DFT results

Crystal, Symmetry, Case, Method, Static dielectric constant κ
Al4GeO8, C2/m, "uniaxial [100] strain of +2%, laterally clamped", PBEsol, 9